rhombohedral Al₃Ni₂CoPtRu (R3m) (2 + 2 superlattice) was studied in PBEsol, where its theoretical bandgap energy equals 0.00 eV.